r²SCAN+rVV10 gives free-standing wz-GaN(101̄0) (bulk space group P6_3mc, thickness of 6 cation layers) (2 by 1 cell, each surface having taken up 5 H₂O for every 33 Å²) (remark: not checked against measurements) a surface stress fxx (x along the 6.37 Å cell edge, tensile > 0) of 0.35 N/m, a surface stress τ transverse to the 6.37 Å unit-cell edge (τ > 0 tensile) of 0.15 N/m and a surface shear stress magnitude along the 6.37 Å cell vector of 0.00 N/m.